Simulation summary

## Hf3Ni2Si3 in Cmcm
r2SCAN results
vibrational contribution to the free energy at 50 K: 41 meV atom⁻¹
vibrational contribution to the free energy at 100 K: 39 meV atom⁻¹
vibrational contribution to the free energy at 200 K: 24 meV atom⁻¹
vibrational contribution to the free energy at 298 K: -1 meV atom⁻¹
vibrational contribution to the free energy at 600 K: -117 meV atom⁻¹
vibrational contribution to the free energy at 1000 K: -330 meV atom⁻¹